{"formula": "KSrCeSbO₆", "sg": "R3, rhombohedral", "xc": "LAK", "calculated LAK direct–fundamental gap difference [eV]": 0.00}
{"formula": "Cu₄TiTe₄", "sg": "P4̄3m, cubic", "xc": "LAK", "calculated LAK direct–fundamental gap difference [eV]": 0.04}